Task: estimate the r2SCAN+rVV10 result for the ligand transfer F* + Al(C2H5)3 → C2H5* + AlF(C2H5)2, which hands C2H5 to a top Zr atom (originally bonded to 5 F and 3 O) on fluorinated monoclinic ZrO2(-111), with 18.0 F per nm² (1.33 nm² cell) (remark: the starting site has a lower form; the surface is metastable, as it has a lower form).
Answer: Bader charge on the reacting Zr atom in the transition state 2.64 e, Bader charge on the reacting F atom in the transition state -0.84 e, Bader charge on the reacting Al atom in the transition state 2.41 e and Bader charge on the reacting C atom in the transition state -0.43 e